Computed values

formula & system & theory & remark & result \\
\hline
CH$_{2}$CHCH$_{2}$ adsorbed on Mo(111) & cell cross-section 1.2 nm^2 & r2SCAN+rVV10//rev-vdW-DF2 & - & mean formation energy per adsorbate (5.8 per nm², against CH4(g) and H2(g)) 2.35 eV \\
an adlayer of atomic O on Si-terminated C54-TiSi2(111) & 1.36 nm² cell & RPBE//rev-vdW-DF2 & not checked against measurements; the surface itself rearranges; may be far too high, as forms that rebuild the surface were set aside & mean formation energy per adsorbate (17.6 per nm², against O2(g)) -3.39 eV \\
C adlayer on the Rh(211) surface & cell cross-section 1.07 nm^2 & r2SCAN+rVV10//rev-vdW-DF2 & the surface itself rearranges; at best metastable in rev-vdW-DF2; the slab's lower magnetic state isn't used & mean formation energy per adsorbate (15.9 per nm², against CH4(g) and H2(g)) 2.14 eV \\
an adlayer of N(CH3)2 on Co/Si-terminated CoSi(100) & 1.17 nm² cell & RPBE//rev-vdW-DF2 & not checked against measurements & mean formation energy per adsorbate (0.9 per nm², against CH4(g), NH3(g) and H2(g)) 1.93 eV; mean formation energy per adsorbate (1.7 per nm², against CH4(g), NH3(g) and H2(g)) 1.96 eV; mean formation energy per adsorbate (2.6 per nm², against CH4(g), NH3(g) and H2(g)) 2.07 eV; mean formation energy per adsorbate (3.4 per nm², against CH4(g), NH3(g) and H2(g)) 2.18 eV; mean formation energy per adsorbate (4.3 per nm², against CH4(g), NH3(g) and H2(g)) 2.33 eV; mean formation energy per adsorbate (5.1 per nm², against CH4(g), NH3(g) and H2(g)) 2.71 eV \\
Al-terminated Al$_{3}$Ti(110) with additional Al adatoms on top & cell cross-section 1.4 nm^2 & r2SCAN+rVV10//rev-vdW-DF2 & not checked against measurements; lies above a mixture of thinner and denser layers in rev-vdW-DF2 & mean formation energy per adsorbate (8.6 per nm², against Al(s)) 0.04 eV; mean formation energy per adsorbate (10.7 per nm², against Al(s)) 0.02 eV; mean formation energy per adsorbate (12.9 per nm², against Al(s)) 0.03 eV; mean formation energy per adsorbate (15.0 per nm², against Al(s)) 0.03 eV \\
CH$_{3}$O/CoSi$_{2}$(111) adlayer system with Si termination & cell cross-section 1.12 nm^2 & RPBE//rev-vdW-DF2 & not checked against measurements & mean formation energy per adsorbate (0.9 per nm², against CH4(g), H2O(g) and H2(g)) 0.92 eV \\
P adlayer on the Si-terminated t-MoSi$_{2}$(112) surface & cell cross-section 1.24 nm^2 & RPBE//rev-vdW-DF2 & not checked against measurements; the surface itself rearranges; may be far too high, as forms that rebuild the surface were set aside & mean formation energy per adsorbate (14.5 per nm², against PH3(g) and H2(g)) -0.13 eV \\
HCOO adsorbed on Ru(10$\bar{1}$5) & cell cross-section 1.35 nm^2 & rev-vdW-DF2 & - & mean formation energy per adsorbate (0.7 per nm², against H2O(g), CH4(g) and H2(g)) 0.05 eV; mean formation energy per adsorbate (3.0 per nm², against H2O(g), CH4(g) and H2(g)) 0.17 eV; mean formation energy per adsorbate (4.4 per nm², against H2O(g), CH4(g) and H2(g)) 0.28 eV; mean formation energy per adsorbate (5.9 per nm², against H2O(g), CH4(g) and H2(g)) 0.38 eV; mean formation energy per adsorbate (6.6 per nm², against H2O(g), CH4(g) and H2(g)) 0.52 eV; mean formation energy per adsorbate (7.4 per nm², against H2O(g), CH4(g) and H2(g)) 0.64 eV \\
Cp-covered Ni/Si-terminated NiSi(111) & cell cross-section 1.54 nm^2 & optB88-vdW//rev-vdW-DF2 & not checked against measurements; the surface itself rearranges; lies above a mixture of thinner and denser layers in rev-vdW-DF2 & mean formation energy per adsorbate (3.2 per nm², against CH4(g) and H2(g)) 4.82 eV \\
PtSi(011) (Si termination, axes b < a < c) with a CH$_{3}$O adlayer & cell cross-section 1.58 nm^2 & RPBE//rev-vdW-DF2 & not checked against measurements & mean formation energy per adsorbate (0.6 per nm², against CH4(g), H2O(g) and H2(g)) 0.09 eV; mean formation energy per adsorbate (2.5 per nm², against CH4(g), H2O(g) and H2(g)) 0.08 eV; mean formation energy per adsorbate (3.8 per nm², against CH4(g), H2O(g) and H2(g)) 0.09 eV; mean formation energy per adsorbate (5.1 per nm², against CH4(g), H2O(g) and H2(g)) 0.09 eV \\
atomic hydrogen adsorbed as a layer on Si-terminated TaSi$_{2}$(10$\bar{1}$2) & cell cross-section 1.53 nm^2 & optB88-vdW//rev-vdW-DF2 & not checked against measurements; the surface itself rearranges; at best metastable in rev-vdW-DF2 & mean formation energy per adsorbate (23.6 per nm², against H2(g)) -0.05 eV \\